(001)-oriented WMo surface (space group Imma), t_film = 17.8 Å by PBEsol → work function 4.79 eV
Nb2WCrN2 (space group P4mm), (110) surface, 8.7 Å film by PBEsol (remark: doubtful) → work function 3.94 eV